Calculated properties

crystal	system	theory	result
post-reaction adduct of the vapor-phase protonolysis Sb(N(CH3)2)3 + N2H4 → Sb(N(CH3)2)2(NH2NH) + HN(CH3)2	total electron spin 0	ωB97X-D3(BJ)	Sb-N distance (bond that the reaction breaks) 2.76 Å; Sb-N Mayer bond order (bond that the reaction breaks) 0.12; H-N distance (bond that the reaction breaks) 2.78 Å; H-N Mayer bond order (bond that the reaction breaks) 0.00; Sb-N distance (bond that the reaction forms) 2.05 Å; Sb-N Mayer bond order (bond that the reaction forms) 0.97
the product complex of the gas-phase ligand exchange Sb(N(CH3)2)3 + AlH3 → SbH(N(CH3)2)2 + AlH2(N(CH3)2)	singlet	ωB97X-D3(BJ)	Sb-N distance (bond that the reaction breaks) 2.57 Å; Sb-N Mayer bond order (bond that the reaction breaks) 0.26; Al-H distance (bond that the reaction breaks) 3.17 Å; Al-H Mayer bond order (bond that the reaction breaks) 0.00; Sb-H distance (bond that the reaction forms) 1.70 Å; Sb-H Mayer bond order (bond that the reaction forms) 0.94